DFT results

rev-vdW-DF2 gives an ordered monolayer of the carboxylic acid C5H10O2 (R-COOH → RCOO* + ½ H2, R = butyl) on bare Cu(111) (remark: not checked against measurements; a small difference, which magnifies errors) a ΔE<sub>rxn</sub> per additional molecule for a coverage change from 3.64 to 4.55 nm⁻² (exothermic if negative) of -0.9 eV and a ΔE<sub>rxn</sub> per additional molecule for a coverage change from 4.55 to 5.21 nm⁻² (exothermic if negative) of -0.6 eV. r2SCAN+rVV10 predicts that an inhibitor layer of iodoethane (bound by EtI → C2H4* + I* + ½ H2) on W (110), bare (simulation cell cross-section 1.48 nm²) (remark: this method missed its lab check on layers' densities and losses; the first product reacted further) has a mean reaction energy of the molecules added between 0 and 0.7 per nm² of -3.46 eV, a mean reaction energy of the molecules added between 0.7 and 1.3 per nm² of -3.46 eV, a mean reaction energy of the molecules added between 1.3 and 2 per nm² of -3.23 eV, a mean reaction energy of the molecules added between 2 and 2.7 per nm² of -2.39 eV and a mean reaction energy of the molecules added between 2.7 and 3.4 per nm² of -0.43 eV.